Au6 Cs4 S5 [P31m], at 0.5 gigapascals | r²SCAN | relative volume change: -3.382 %